We ran DFT (r2SCAN) on PbCs2F6 in P-3m1, No. 164 and found that its ε_elec from r2SCAN is 2.34.